Simulation summary

Q: What does r²SCAN give for BaIr2Sb2 in P2_1/m, monoclinic?
A: The absorption of a small sphere in water (400 to 700 nm) is 24 μm²/μm³ and the absorption of a small sphere in water (700 to 1350 nm) is 6.1 μm²/μm³.

Q: What does r²SCAN give for Sc4Cu2In5 in P2/m, monoclinic?
A: The absorption of a small sphere in water (400 to 700 nm) is 17 μm²/μm³ and the absorption of a small sphere in water (700 to 1350 nm) is 5.9 μm²/μm³.

Q: What does r²SCAN give for MgPd4P2 in Cmmm, orthorhombic?
A: The absorption of a small sphere in water (400 to 700 nm) is 20 μm²/μm³ and the absorption of a small sphere in water (700 to 1350 nm) is 5.1 μm²/μm³.

Task: estimate the r²SCAN result for NdMgSn in I4/mmm, tetragonal.
Answer: absorption of a small sphere in water (400 to 700 nm) 14 μm²/μm³ and absorption of a small sphere in water (700 to 1350 nm) 6.9 μm²/μm³

Task: estimate the r²SCAN result for Ag2Zn in I4/mmm, tetragonal.
Answer: absorption of a small sphere in water (400 to 700 nm) 33 μm²/μm³ and absorption of a small sphere in water (700 to 1350 nm) 0.68 μm²/μm³

Q: What does r²SCAN give for Ti6CO2 in Pnnm?
A: The absorption of a small sphere in water (400 to 700 nm) is 14 μm²/μm³ and the absorption of a small sphere in water (700 to 1350 nm) is 5.4 μm²/μm³.

Task: estimate the r²SCAN result for SrLa3In4 in P4/mmm, tetragonal.
Answer: absorption of a small sphere in water (400 to 700 nm) 20 μm²/μm³ and absorption of a small sphere in water (700 to 1350 nm) 4.3 μm²/μm³

Task: estimate the r²SCAN result for CaNi4Zn8 in I4/mmm, tetragonal.
Answer: absorption of a small sphere in water (400 to 700 nm) 16 μm²/μm³ and absorption of a small sphere in water (700 to 1350 nm) 5.3 μm²/μm³